Simulation summary

- PbV2O6 [Pnma]: r2SCAN + spin-orbit coupling valence spin splitting 0.00 meV, valence spin splitting coefficient α 0.00 eV Å, conduction spin splitting 0.00 meV, conduction spin splitting coefficient α 0.00 eV Å
- InLaPdPt [P63mc]: r2SCAN meta-GGA bulk modulus 99 GPa
- CeK2S4Tl [P2/m]: r2SCAN+rVV10 nearest neighbours (Tl–S) 2.78 Å, nearest neighbours (Ce–S) 2.80 Å, nearest neighbours (K–S) 3.15 Å
- BaS6Sc4 [Cmcm]: r2SCAN meta-GGA plasma frequency 2.48 eV, rms Fermi velocity 3.31 ×10⁵ m/s, resistivity times mean free path 28.7 ×10⁻¹⁶ Ω m², lowest plasma frequency 1.15 eV, highest plasma frequency 3.21 eV, resistivity times mean free path along best axis 18.5 ×10⁻¹⁶ Ω m²